With r2SCAN+rVV10, we obtain for Cs3Re3S4I4 (Fm-3m) an elastic tensor component C11 of 22.8 GPa, an elastic tensor component C12 of 7.3 GPa and an elastic tensor component C44 of 8.1 GPa.

Calculations on monoclinic Rb3NaTiO4 (P2_1/c, monoclinic) with r²SCAN yield a closest Ti–O contact distance of 1.82 Å, a closest Na–O contact distance of 2.31 Å and a closest Rb–O contact distance of 2.79 Å.